First-principles data

When a Na-for-Sr substitution in SrAuIn₂Ge in I4mm (on 1 of 5 sublattice sites) is calculated with DFT-LDA (remark: doubtful: it includes the strain energy of another functional's geometry), the substitution energy is 1.69 eV.
When a Bi-for-S substitution (site 1 of 2) in TaS₂ in R3̄m (on 1 of 16 sublattice sites) is calculated with rVV10, the substitution energy is 2.47 eV.
When In substituting for Si (site 5 of 5) in CaSi2O5 in P-1 (1 in 8) is calculated with SCAN+rVV10 (remark: doubtful: it includes the strain energy of another functional's geometry), the substitution energy is 7.14 eV.
We ran r2SCAN meta-GGA on Zn substituting for Al in B2 CoAl in Pm-3m (1 in 16) and found that its substitution energy is 1.11 eV.
We ran DFT-LDA on a Pd-for-Ni substitution in Ni₂GaSi in P4/mmm (on 1 of 16 sublattice sites) (remark: doubtful: it includes the strain energy of another functional's geometry) and found that its substitution energy is 0.28 eV.
We ran vdW-DF2 on an Ag-for-Cu substitution (site 1 of 2) in Cu₃Si in Pmmn (on 1 of 24 sublattice sites) (remark: doubtful: it includes the strain energy of another functional's geometry) and found that its substitution energy is 0.69 eV.
We ran GGA-PBEsol on a Li-for-Co substitution in TiCoSi in P6̄2m (on 1 of 9 sublattice sites) and found that its substitution energy is 1.37 eV.
We ran GGA-PBEsol on a Hg-for-Zn substitution in ZnGa₂SSe₃ in P1 (on 1 of 5 sublattice sites) and found that its substitution energy is 1.00 eV.